Computed values

amorphous In-Ga oxide (In:Ga = 1:5), O atom (bonded to 1 In and 2 Ga at 1.85 to 2.04 Å), defect-free, quenched sample 5 by DFT-r2SCAN (remark: such values missed their lab check; a learned potential made the glass) -> ¹⁷O C_Q 5.92 MHz, quadrupolar asymmetry 0.43
HfBr$_4$* → HfBr$_3$* + Br* on Si-terminated HfSi(210) (b < c < a) by harmonic transition-state theory on RPBE//rev-vdW-DF2 -> log10 of the forward rate constant in s⁻¹ at 200 °C 7.0, log10 of the forward rate constant in s⁻¹ at 300 °C 8.0, log10 of the forward rate constant in s⁻¹ at 400 °C 8.7, log10 k$_b$ (s⁻¹ per site, unit coverages) at 300 °C 5.8, log10 of the reaction probability per incident gas molecule at 300 °C -0.6